DFT results

[ωB97M-V//ωB97X-D3(BJ)] gaseous SiOClBr, name: bromochlorooxosilicon: E(cation//cation) − E(cation//neutral) = -0.55 eV, energy change on structural relaxation of the anion after vertical electron attachment = -1.38 eV
[ωB97M-V//ωB97X-D3(BJ)] gaseous AsH2(OSiMe3), name: (trimethylsiloxy)arsine: E(cation//cation) − E(cation//neutral) = -0.96 eV
[ωB97M-V//ωB97X-D3(BJ)] gaseous HfCp2F2, name: bis(cyclopentadienyl)difluorohafnium: E(cation//cation) − E(cation//neutral) = -0.31 eV
[ωB97M-V//ωB97X-D3(BJ)] gaseous BMe2(iPr), name: isopropyldimethylborane: E(cation//cation) − E(cation//neutral) = -0.96 eV